* Ti₂CoPdCu₂Al₂ (P4̄m2): r2SCAN electrons per atom (filled shells, Cu 3d) 9.7, band centre from the Fermi level (filled shells, Cu 3d) -3.63 eV, electrons per atom (filled shells, Al 3p) 2.8, band centre from the Fermi level (filled shells, Al 3p) -3.34 eV
* Cs₂Au₂VTe₄ (C222): r2SCAN+rVV10 electrons per atom (filled shells, Cs 5p) 6.0, band centre from the Fermi level (filled shells, Cs 5p) -9.29 eV, electrons per atom (filled shells, Au 5d) 9.8, band centre from the Fermi level (filled shells, Au 5d) -4.30 eV, electrons per atom (filled shells, V 3d) 3.8, band centre from the Fermi level (filled shells, V 3d) -1.80 eV
* Y₃InSe (Pnma): r2SCAN+rVV10 electrons per atom (filled shells, Se 4p) 4.5, band centre from the Fermi level (filled shells, Se 4p) -4.94 eV
* Fe2SbTe3 (Pm): r2SCAN electrons per atom (filled shells, Te 5s) 1.8, band centre from the Fermi level (filled shells, Te 5s) -12.19 eV, electrons per atom (filled shells, Te 5p) 4.2, band centre from the Fermi level (filled shells, Te 5p) -4.03 eV
* BaLaAg₂ (P2₁/m): r2SCAN electrons per atom (filled shells, Ba 5p) 6.0, band centre from the Fermi level (filled shells, Ba 5p) -14.17 eV, electrons per atom (filled shells, La 5d) 2.4, band centre from the Fermi level (filled shells, La 5d) -1.44 eV, electrons per atom (filled shells, La 4f) 0.1, band centre from the Fermi level (filled shells, La 4f) -1.74 eV
* NiPd₃Pt₄ (C2/m): r2SCAN electrons per atom (filled shells, Ni 3d) 8.7, band centre from the Fermi level (filled shells, Ni 3d) -2.08 eV, electrons per atom (filled shells, Pd 4d) 9.2, band centre from the Fermi level (filled shells, Pd 4d) -2.90 eV, electrons per atom (filled shells, Pt 5d) 9.0, band centre from the Fermi level (filled shells, Pt 5d) -3.25 eV
* LaMoO4F (C2/m): r2SCAN electrons per atom (filled shells, La 5d) 1.0, band centre from the valence band top (filled shells, La 5d) -2.46 eV, electrons per atom (filled shells, La 4f) 0.2, band centre from the valence band top (filled shells, La 4f) -1.53 eV, electrons per atom (filled shells, Mo 4d) 3.4, band centre from the valence band top (filled shells, Mo 4d) -3.35 eV
* Na₃Pa₂NbN₆ (C2/m): r2SCAN electrons per atom (filled shells, Pa 6d) 1.9, band centre from the valence band top (filled shells, Pa 6d) -2.91 eV, electrons per atom (filled shells, Pa 5f) 1.6, band centre from the valence band top (filled shells, Pa 5f) -1.45 eV, electrons per atom (filled shells, Nb 4d) 3.0, band centre from the valence band top (filled shells, Nb 4d) -2.97 eV
* V₃W₂Cr₄ (P3̄m1): r2SCAN electrons per atom (filled shells, V 3d) 3.9, band centre from the Fermi level (filled shells, V 3d) -1.70 eV, electrons per atom (filled shells, W 5d) 5.0, band centre from the Fermi level (filled shells, W 5d) -2.67 eV, electrons per atom (filled shells, Cr 3d) 5.2, band centre from the Fermi level (filled shells, Cr 3d) -1.81 eV
* FeAgZn6 (P4/mmm): r2SCAN electrons per atom (filled shells, Fe 3d) 7.0, band centre from the Fermi level (filled shells, Fe 3d) -2.59 eV, electrons per atom (filled shells, Ag 4d) 9.8, band centre from the Fermi level (filled shells, Ag 4d) -5.77 eV, electrons per atom (filled shells, Zn 3d) 10, band centre from the Fermi level (filled shells, Zn 3d) -7.89 eV
* C12H13CdCl2N5 (P-1): r2SCAN+rVV10 electrons per atom (filled shells, H 1s) 0.7, band centre from the valence band top (filled shells, H 1s) -5.45 eV, electrons per atom (filled shells, Cl 3p) 5.7, band centre from the valence band top (filled shells, Cl 3p) -1.30 eV
* CsZnAlF₆ (Imma): r2SCAN electrons per atom (filled shells, F 2p) 5.7, band centre from the valence band top (filled shells, F 2p) -3.03 eV